First-principles data

Hf3Nb2CN4 (space group R-3m, no. 166), neutral nitrogen vacancy defect (Vac_N) (next to 3 Hf and 3 Nb), 40-site supercell, all Δμ = 0 relative to the elemental phases by PET-OMat-S (machine-learned potential) → energy of formation 2.32 eV
Na3BiO4 (space group P2/c, no. 13), neutral sodium vacancy defect (Vac_Na) (site 3 of 3), 32-site supercell, all Δμ = 0 relative to the elemental phases by DFT (PBEsol) → energy of formation 4.25 eV
PtNi2Cu2Al5 (space group P3m1, no. 156), neutral aluminum-on-copper antisite (Al_Cu) (next to 7 Al, 3 Cu and 1 Pt), 30-site supercell, all Δμ = 0 relative to the elemental phases by DFT-LDA → energy of formation -0.24 eV
Hf5Si3 (space group P6_3/mcm, no. 193), neutral hydrogen in an interstitial position (H_i), 32-atom host supercell, Si-rich regime by PW91 (remark: doubtful: it includes the strain energy of another functional's geometry) → energy of formation -0.40 eV
SnSi11 (space group Cm, no. 8), neutral tin-on-silicon antisite (Sn_Si) (site 7 of 11), 36-atom host supercell, Si-rich regime by r2SCAN meta-GGA → energy of formation -1.36 eV
Cs2HgGeCl6 (space group Amm2), neutral Cs interstitial, 30-atom cell, from the pure elements by r2SCAN meta-GGA (remark: doubtful: it includes the strain energy of another functional's geometry) → energy of formation -0.52 eV
In3NAs2 (space group P3m1, no. 156), neutral nitrogen-on-arsenic antisite (N_As) (site 2 of 2), 24-site supercell, all Δμ = 0 relative to the elemental phases by MACE-MPA-0 (machine-learned potential) → energy of formation 0.95 eV
Ge7Si5 (space group Cm, no. 8), neutral silicon vacancy defect (Vac_Si) (site 4 of 5), 36-atom host supercell, Ge-rich regime by AM05 (remark: doubtful: it includes the strain energy of another functional's geometry) → energy of formation 2.90 eV
HfZrNb2O8 (space group Pmm2, no. 25), neutral niobium vacancy defect (Vac_Nb), 24-site supercell, all Δμ = 0 relative to the elemental phases by DFT (PBE) (remark: doubtful: it includes the strain energy of another functional's geometry) → energy of formation 2.88 eV
SnGeSeTe (space group R3m, no. 160), neutral germanium-on-tellurium antisite (Ge_Te), 28-site supercell, all Δμ = 0 relative to the elemental phases by MACE-MPA-0 (machine-learned potential) → energy of formation 1.23 eV
Na3BN2 (space group P2_1/c, no. 14), neutral boron vacancy defect (Vac_B), 24-site supercell, all Δμ = 0 relative to the elemental phases by DFT-LDA (remark: doubtful: it includes the strain energy of another functional's geometry) → energy of formation 4.77 eV
RuNiSi2 (space group P21), neutral Si-on-Ni antisite, 32-atom cell, from the pure elements by DFT (PBEsol) (remark: doubtful: it includes the strain energy of another functional's geometry) → energy of formation 2.82 eV
Nb2SC MAX phase (space group P63/mmc), neutral Nb vacancy, 32-atom cell, from the pure elements by TPSS (remark: doubtful: it includes the strain energy of another functional's geometry) → energy of formation 1.54 eV
Cu3PS4 (space group Pmn2_1, no. 31), neutral sulfur-on-copper antisite (S_Cu) (site 2 of 2), 32-site supercell, all Δμ = 0 relative to the elemental phases by PET-OMat-S (machine-learned potential) → energy of formation 2.13 eV
Ga5AlP2As4 (space group R3, no. 146), neutral aluminum-on-gallium antisite (Al_Ga) (next to 4 As), 24-site supercell, all Δμ = 0 relative to the elemental phases by DFT (PBEsol) → energy of formation -0.23 eV
ordered Ta0.5Nb0.5P (space group Cm, no. 8), neutral tantalum vacancy defect (Vac_Ta) (site 1 of 3), 36-site supercell, all Δμ = 0 relative to the elemental phases by PET-OMAD-S (machine-learned potential) → energy of formation 3.57 eV
Bi2Sb2Se3Te3, neutral tellurium vacancy defect (Vac_Te) (next to 3 Sb) in a sheet, 20-site supercell, all Δμ = 0 relative to the elemental phases by r2SCAN meta-GGA (remark: doubtful: it includes the strain energy of another functional's geometry) → energy of formation 1.34 eV
ordered Sn0.25Si0.75C (space group P3m1, no. 156), neutral tin vacancy defect (Vac_Sn), (0001) biaxial strain ε = -1.5% (indexed on the ordered crystal's axes), 32 atoms per cell, elemental reference states by PBE+D3(BJ) (remark: doubtful: it includes the strain energy of another functional's geometry) → energy of formation 3.44 eV
MgSnO2 (space group Pm, no. 6), neutral magnesium vacancy defect (Vac_Mg) (site 1 of 3), 24-site supercell, all Δμ = 0 relative to the elemental phases by r2SCAN+D3(BJ) → energy of formation 5.40 eV
alpha-Ta2C, neutral tantalum self-interstitial (Ta_i), 27-atom host supercell, C-rich regime by DFT (PBE) (remark: doubtful: it includes the strain energy of another functional's geometry) → energy of formation 11.07 eV
Au3Ag3In2 (space group P2), neutral Ag-on-Au antisite (next to 6 Ag and 6 Au), 32-atom cell, from the pure elements by DFT (PBEsol) → energy of formation -0.03 eV
Sr2TiNbO6 (space group Fm-3m), neutral Sr vacancy, 30-atom cell, from the pure elements by SevenNet-0 (machine-learned potential) → energy of formation 2.88 eV
hP12-WB2 (space group P63/mmc), neutral B interstitial, 48-atom cell, B-rich by DFT (PBE) (remark: doubtful: it includes the strain energy of another functional's geometry) → energy of formation 3.30 eV
ordered Sn0.5Ge0.25Si0.25 (space group P3m1, no. 156), neutral tin vacancy defect (Vac_Sn) (next to 1 Ge and 3 Sn), 32-site supercell, all Δμ = 0 relative to the elemental phases by rev-vdW-DF2 → energy of formation 0.54 eV